Formula, System, Functional, Remark, Thermochemical threshold energy at 0 K [eV]
gas-phase dissociative electron attachment e⁻ + AlH2(NEt2) → AlH2⁻ + NEt2, -, B2GP-PLYP-D3(BJ)//ωB97X-D3(BJ), not checked against measurements, 3.10
ion-pair dissociation of gaseous Li(OAc) into Li⁺ and OAc⁻ by electron impact, -, ωB97M-V//ωB97X-D3(BJ), not checked against measurements, 7.39
reaction NClBr2(g) + e⁻ → NBr2(g) + Cl⁻(g), -, PBE0-D3(BJ)//ωB97X-D3(BJ), not checked against measurements, -2.01
dissociative attachment process e + RhO2 → O + RhO⁻ in the gas phase, -, B2GP-PLYP-D3(BJ)//ωB97X-D3(BJ), not checked against measurements, 3.32
gas-phase dissociative electron attachment e⁻ + Mo(PhEt)(CO)2 → Mo(PhEt)(CO)⁻ + CO, PhEt: ethylbenzene, r2SCAN-D4//ωB97X-D3(BJ), not checked against measurements, 1.51
gas-phase dissociative ionization e⁻ + Hf(MeCp)Me → Hf(MeCp)⁺ + CH3 + 2 e⁻, -, r2SCAN-D4//ωB97X-D3(BJ), not checked against measurements; a ground state's spin is unsure, 8.77
gas-phase ion-pair formation e⁻ + SiH(NHtBu)2 → SiH(NHtBu)⁻ + NHtBu⁺ (rearranged) + e⁻, -, B2GP-PLYP-D3(BJ)//ωB97X-D3(BJ), not checked against measurements, 7.49
gas-phase electron-impact dissociative ionization Ga(OH)3 + e⁻ → OH⁺ + Ga(OH)2 + 2e⁻, -, CCSD(T)//ωB97X-D3(BJ), not checked against measurements, 17.38
formation of the RuHCl⁺/Cl⁻ ion pair in electron collisions with free RuHCl2 molecules, -, PBE0-D3(BJ)//ωB97X-D3(BJ), not checked against measurements, 8.80
gas-phase dissociative ionization e⁻ + ZrMeCl → ZrCl + CH3⁺ + 2 e⁻, -, ωB97M-V//ωB97X-D3(BJ), not checked against measurements; a ground state's spin is unsure, 12.86
gas-phase electron-impact dissociative ionization e + IrF2(NH2) → IrF2⁺ + NH2 + 2e, -, B2GP-PLYP-D3(BJ)//ωB97X-D3(BJ), not checked against measurements, 13.31
formation of the VBr2⁺/O⁻ ion pair in electron collisions with free VOBr2 molecules, -, ωB97M-V//ωB97X-D3(BJ), "not checked against measurements; unsure, as CCSD(T) disagrees", 12.99